| Compound | Space group | Functional | Remark | Formation energy referenced to the Pm-3m phases of Ni3In and Co3In [meV atom⁻¹] |
|---|---|---|---|---|
| Co5In2Ni | I4/mmm, no. 139 | RPA@PBEsol | doubtful: it includes the strain energy of another functional's geometry | 3.035 |